Calculated properties

Crystal, Symmetry, Functional, Formation energy [eV per atom]
LiW2O4Br5, P-1, r2SCAN+rVV10, -1.56
tetragonal HgGa2SiAs4, I-42m, r2SCAN+rVV10, -0.23